Simulation summary

When a Ga vacancy near the interface of pseudomorphic In0.5Ga0.5As on InP(001) (8.1 Å into the In0.5Ga0.5As from interface 1, at a site bonded to 4 As) is calculated with HSE (remark: one site in one model; the defect moves or rebonds away from this site), the total spin magnetic moment (q = +2) is 1 μB, the shortest As-As distance across the vacancy in charge state +2 is 2.47 angstrom and the largest atomic Hirshfeld spin population, on In, charge state +2 is 0.21 μB.
When an O-vacancy defect with NH added, near the a-HfO2/a-In2O3 heterointerface (at a depth of 1.3 Å in amorphous In2O3 from interface 1) is calculated with HSE (remark: one site in one model; the passivant doesn't stay bonded at the defect; the defect moves or rebonds away from this site; its depth differs with its charge), the total spin magnetic moment (q = +6) is 0.00 μB.